Computed values

With BLYP, we obtain for B2 CoAl (Pm-3m) (+2.25% biaxial strain in the (111) plane) a density of states within about 0.2 eV of the Fermi level of 0.514 states/eV per atom, a mean Fermi velocity of 2.872 10⁵ m/s, a Drude plasma energy (mean over directions) of 3.900 eV, a Drude plasma energy (in the basal plane) of 3.905 eV, a Drude plasma energy (along c) of 3.891 eV and a resistivity times mean free path, ρλ (mean over directions) of 17.10 10⁻¹⁶ Ω m².

Calculations on rock-salt zirconium carbide (Fm-3m) (at 4 GPa) with PET-OMAD-S (machine-learned potential) (remark: without LO-TO splitting) yield a highest zone-center phonon of 415 cm⁻¹. When ZrC (Fm-3m) at ambient pressure is measured, the zone-centre TO phonon is 13 THz, or 434 cm⁻¹ (zone-centre optical mode, TO and LO not distinguished).